Calculated properties

## monoclinic SrMo$_{2}$O$_{4}$(PO$_{4}$)$_{2}$ (P2$_{1}$/c, monoclinic), element: Sr
r2SCAN, harmonic results
root-mean-square displacement of Sr along one axis at 298 K by r2SCAN: 0.125 Å